Calculated properties

compound; functional; remark; result
two layers of pseudomorphic Ta on Mo(110); r²SCAN+rVV10; the added element's arrangement is assumed; Ta d-band center relative to EF, topmost layer 1.24 eV
Ti/Ta(110) surface alloy with 0.25 ML Ti in the top layer; PBEsol; the added element's arrangement is assumed; "Ta d-band center relative to EF, topmost layer 1.14 eV; Ti d-band center relative to EF, topmost layer 1.35 eV"